First-principles data

- Ga4AsSb3 (P3m1): LAK (remark: doubtful: it includes the strain energy of another functional's geometry) formation energy -0.28 eV per atom
- HgCd2ZnSe4 (Pmm2): GGA-PBEsol formation energy -0.49 eV per atom
- TaHf3S6Se2 (C2/m): HSE06+D3(BJ) formation energy -1.59 eV per atom
- IrCdRbCl6 (P312): r²SCAN formation energy -1.30 eV per atom
- LiBa2NbO6 (Fm-3m): vdW-DF-C09 (remark: doubtful: it includes the strain energy of another functional's geometry) formation energy -2.70 eV per atom
- VMo (P4/nmm), 2 + 2 superlattice: r²SCAN formation energy -0.11 eV per atom
- Cd3ZnO8 (R-3): r²SCAN+rVV10 formation energy -0.76 eV per atom
- PtSnHf2Te8 (P3m1): LDA (remark: doubtful: it includes the strain energy of another functional's geometry) formation energy -0.49 eV per atom
- TiMnF6 (R-3): HSE06 formation energy -3.38 eV per atom
- Al2Cu3Y (P6/mmm): HSE06 formation energy -0.38 eV per atom
- CsRb4ICl4 (Imm2): optB88-vdW (remark: doubtful: it includes the strain energy of another functional's geometry) formation energy -2.12 eV per atom
- ZnAgY4 (P4/mmm): r²SCAN+D3(BJ)+SOC formation energy -0.21 eV per atom
- NaPS3 (Immm): GGA-PBEsol formation energy -0.55 eV per atom
- SC16 GaAs (Pa-3): LDA (remark: doubtful: it includes the strain energy of another functional's geometry) formation energy -0.21 eV per atom; vs lab value: GaAs (F-43m): formation enthalpy = -17 kcal/mol (298 K)
- CeCuOSe (P4/nmm): r²SCAN formation energy -2.14 eV per atom
- Ag3LiCs2Cl4I2 (P1): r²SCAN formation energy -1.33 eV per atom
- Nb5TaAs2P4 (P1): PET-MAD-S 1.6 (machine-learned potential) formation energy -0.98 eV per atom
- MgPb2S3 (Immm): HSE06 (remark: doubtful: it includes the strain energy of another functional's geometry) formation energy -0.84 eV per atom
- ZnPb3S4 (Amm2): MACE-MPA-0 (machine-learned potential) formation energy -0.44 eV per atom
- TiWSiGe3 (Cm): GGA-PBEsol formation energy -0.28 eV per atom
- InO (I4/mmm): PBEsol+D3 formation energy -1.40 eV per atom
- Ga2CuAgSe4 (I-42m): r²SCAN formation energy -0.53 eV per atom
- GaCu2Ti (Fm-3m): LDA formation energy -0.29 eV per atom
- AgNaTe (Cmme): PBEsol+D3(BJ) (remark: doubtful: it relaxed to a cell whose proportions differ from the given one's by over 8%) formation energy -0.29 eV per atom
- GaTa4C2As (P-6m2): r²SCAN formation energy -0.63 eV per atom
- Sc4BiSb3 (Cmmm): r²SCAN+SOC formation energy -1.06 eV per atom
- Hg3S2Se (R3m): HSE06 formation energy -0.26 eV per atom
- PdBaPO6 (P312): r²SCAN formation energy -1.73 eV per atom
- TlAlK2Te4 (I-42m): GGA-PBEsol formation energy -0.62 eV per atom
- Sn2Ca3SrO8 (Pm): r²SCAN formation energy -2.69 eV per atom
- Bi6ZrHf2Ca3 (C2/m): r²SCAN formation energy -0.66 eV per atom
- Cu2LaMg (R-3m): HSE06 (remark: doubtful: it includes the strain energy of another functional's geometry) formation energy -0.20 eV per atom